ZnTa2O6 [C2], +2.4% biaxial strain in the (001) plane | DFT-PBEsol | electron effective mass: 1.12 m_e
CO2-I, at 1.5 GPa | v2-sregTM | electron effective mass: 0.71 m_e
LaBiAl2O6 [No. 164] | WC | electron effective mass: 0.45 m_e
Pb3CdSeTe3 [No. 8] | DFT-PBEsol | electron effective mass: 0.16 m_e
Ag3TaSSe3 [No. 160] | DFT-PBEsol | electron effective mass: 0.45 m_e
Ca2CdTe3 [No. 71], on the lattice of Ca2MgTe3 | mTASK | electron effective mass: 0.73 m_e
Nb2O5 [No. 62] | optB86b-vdW | electron effective mass: 1.04 m_e [measured: Nb2O5 (phase not stated): electron mass 3 m_e (density-of-states)]
KNiO6I [No. 149], +2.4% uniaxial strain along [0001], other dimensions held | DFT (LDA) (remark: doubtful) | electron effective mass: 3.06 m_e
C8H18N2Te4 [No. 12] | r2SCAN+D3(BJ) | electron effective mass: 1.23 m_e
CdAuF5 [P-1], on the lattice of CaAuF5 | DFT-PBEsol (remark: doubtful) | electron effective mass: 1.97 m_e
layered hexagonal MgMoN2, -1.5% biaxial strain in the (0001) plane | DFT (LDA) | electron effective mass: 0.67 m_e
Na2ZrF6 [No. 162] | LDA+U (remark: doubtful) | electron effective mass: 5.52 m_e
AuAlSe2 [I-42d] | mBEEF | electron effective mass: 0.10 m_e
B6NP5 [Pmm2] | r2SCAN+D4 | electron effective mass: 0.37 m_e
C8H32N4O16P4 [No. 82], at 4 GPa | HSE06+D3(BJ) | electron effective mass: 1.13 m_e
K2TiBr4I2 [C2/m] | DFT (LDA) (remark: doubtful) | electron effective mass: 1.18 m_e
In2AlP2As [Cm] | DFT-r2SCAN | electron effective mass: 0.10 m_e
CuGaTi2O6 [No. 146], -1.2% biaxial strain in the (10-10) plane | mBJ (remark: doubtful) | electron effective mass: 3.93 m_e
Ca2CdPBi [No. 36] | DFT-r2SCAN | electron effective mass: 0.38 m_e
Tl2SnSeTe [No. 11] | DFT-PBEsol | electron effective mass: 0.18 m_e
ScBiO4 [No. 65], at 2 GPa | DFT-r2SCAN | electron effective mass: 0.26 m_e
Ga7AlTe3Se5 [No. 156], +0.75% biaxial strain in the (0001) plane | r2SCAN+D3(BJ) | electron effective mass: 0.15 m_e
ilmenite-type MgGeO3 [R-3], -1.5% uniaxial strain along [1-100] | AM05 | electron effective mass: 0.33 m_e
Ti3Si5C8 [No. 156], on the lattice of Zr3Si5C8 | MGGAC | electron effective mass: 1.45 m_e
SrPbMgH6 [No. 156] | HSEsol | electron effective mass: 0.30 m_e
Tl4WO5 [No. 79] | mBJ | electron effective mass: 0.41 m_e
Mg2Cd3Se3Te2 [No. 160], -3% biaxial strain in the (10-10) plane | DFT-PBEsol (remark: doubtful: the gap is so narrow that the bands may be inverted) | electron effective mass: 0.08 m_e
In2Al5As4P3 [No. 160], at 0.5 GPa | DFT-r2SCAN | electron effective mass: 0.35 m_e
RbAlBiH [P3m1] | DFT-HSE06 | electron effective mass: 0.08 m_e
Sc2Se2Te [No. 71] | DFT-r2SCAN | electron effective mass: 0.59 m_e
MgSe [No. 166] | LAK | electron effective mass: 0.27 m_e
FrRb2NbTe4 [No. 121] | DFT-PBEsol | electron effective mass: 0.76 m_e